Simulation summary

[the RPA on formation and cohesion (on r2SCAN's orbitals)] Sc2VON2 (space group P-3m1): E_f (RPA) = -2.17 eV/atom
[r2SCAN+rVV10] Y3BiO6 (space group Cmc21): theoretical density = 6.64 g/cm3, decomposition energy (negative if stable) = 85 meV per atom, crystal binding energy relative to isolated atoms = 6.47 eV/atom
[r²SCAN] Ta4B3 (space group Cmcm): theoretical density = 14.67 g/cm3, decomposition energy (negative if stable) = 14 meV per atom, crystal binding energy relative to isolated atoms = 7.97 eV/atom, total DOS at the Fermi energy = 0.21 per eV per atom
[r²SCAN] LaNiB (space group P21/c): volume = 16.6 A^3/atom
[r²SCAN] Mn5Ge2SiB (space group Cmcm): maximum local moment m_max = 2.77 Bohr magnetons, magnetization = 1.39 T, absolute DOS spin polarization at E_F = 31 %, ferromagnetic stabilization energy relative to the lowest competing magnetic order = 40 meV per magnetic atom
[r2SCAN+rVV10] BiCuVO6 (space group P21/m) (remark: the magnetic order is undecided): maximum local moment m_max = 0.47 Bohr magnetons, magnetization = 0.10 T, absolute DOS spin polarization at E_F = 41 %, ferromagnetic stabilization energy relative to the lowest competing magnetic order = 0.0 meV per magnetic atom
[r2SCAN+U] Ba4Mo2ReO12 (space group R-3m): bulk modulus K = 121 GPa
[r2SCAN+rVV10] BiGeSe4 (space group P21212): heat of formation = -0.30 eV/atom
[r²SCAN] HfO2 (space group P42/nmc): magnetization M = 0.00 μB per atom
[G0W0 with spin-orbit coupling] Bi3TaO8 (space group P-1): theoretical electronic band gap = 2.50 eV
[r²SCAN] YAu3P2 (space group C2/m): magnetization M = 0.00 μB per atom
[r²SCAN] BaRh2Ge2As4 (space group P-1): magnetization M = 0.00 μB per atom
[r2SCAN+rVV10] Ag3GaI4 (space group P1): theoretical density = 5.77 g/cm3, decomposition energy (negative if stable) = 43 meV per atom, crystal binding energy relative to isolated atoms = 2.61 eV/atom, total DOS at the Fermi energy = 0.05 per eV per atom
[r²SCAN] Ca4P2Se (space group Pnma): theoretical density = 2.62 g/cm3, decomposition energy (negative if stable) = 41 meV per atom, crystal binding energy relative to isolated atoms = 4.09 eV/atom
[r²SCAN] Zr3Tl2B4 (space group P-3m1): maximum local moment m_max = 0.11 Bohr magnetons, magnetization = 0.06 T, absolute DOS spin polarization at E_F = 28 %, ferromagnetic stabilization energy relative to the lowest competing magnetic order = 6 meV per magnetic atom
[r2SCAN+rVV10] Ag2TiNbS4 (space group Pc): heat of formation = -1.03 eV/atom
[r2SCAN+rVV10] La2Th2Pu (space group R-3m): theoretical density = 10.11 g/cm3, crystal binding energy relative to isolated atoms = 4.94 eV/atom, total DOS at the Fermi energy = 1.273 per eV per atom
[r²SCAN] Sc29Ta8Ag38Al5 (space group P4/mmm): bulk modulus K = 101 GPa
[PBEsol+DMFT at 600 K with a fixed double counting] Nb3Mn (space group Pm-3n), double counting: fixed, bands: pbesol, kelvin: 600: spectral weight on magnetic ions normalised to the total at the poorer edge of the DMFT energy gap, assigned 0 if there is no gap or a broad band sets it = 0.00 %
[r2SCAN+rVV10] NaScGe2S6 (space group C2/c): theoretical electronic band gap = 1.81 eV
[r2SCAN+U] Ni2InGaO5 (space group Cmcm): heat of formation = -1.64 eV/atom
[PBEsol] Co2Rh(210) (space group Pnma): specific surface energy = 2.56 J/m^2
[r2SCAN+U] Fe3AlO6 (space group Ia-3): E(lowest collinear) − E(noncollinear) = 6.6 meV per magnetic atom, frozen-geometry noncollinear (NCL) energy gain = 9.0 meV per magnetic atom, energy lowering from the most stable planar or collinear to a non-coplanar spin structure = 0.0 meV per magnetic atom, E(trial's own order) − E(lowest order found, collinear or not) = 7.2 meV per magnetic atom, angle between the closest noncollinear magnetic moments = 60 degrees, resultant moment per magnetic site with spin orientations relaxed = 0.00 Bohr magnetons
[r²SCAN] Cu4IrO4 (space group Pmm2) (remark: the magnetic order is undecided): magnetization = 0.01 T, absolute DOS spin polarization at E_F = 10 %